{"compound": "calcite-type AlBO3", "space_group": "R-3c", "method": "r2SCAN+rVV10", "remark": "without LO-TO splitting", "ω_max(Γ) [1/cm]": 1271}